r2SCAN+rVV10 run on initially bare Mo(110), after adsorbing 10.7 S per nm², 0.84 nm² cell finished: nbb,broken per simulation cell = 0.0
r2SCAN+rVV10 run on initially bare β-Si3N4(10-10) surface after substitution of 3 Cl for each of 2.3 N atoms per nm², surface area of 1.32 nm² per cell (remark: a rebuilt layer, which a real surface needn't reach) finished: nbb,broken per simulation cell = 3